At the PBEsol level, cubic gallium(III) nitride shows an energy relative to the wurtzite structure of 5.91 meV/atom.